formula	space group	case	experiment	functional	conduction band minimum below the vacuum level [eV]
β-Ga2Se3	Cc	(0 1 0) facet, film 11.7 angstroms in thickness	-	DFT (PBEsol)	4.13
4H-ZnS	-	(11-20) facet, film 9.5 angstroms in thickness	ZnS (cubic, F-43m): electron affinity = 3.9 eV (298 K)	DFT (PBEsol)	3.58
Al3PAs2	I-4m2	(100) surface, 9.9 Å film	-	HSE06@PBE	4.38
CdI2-type HfS2	-	two-dimensional crystal, 2L	-	DFT-LDA	5.50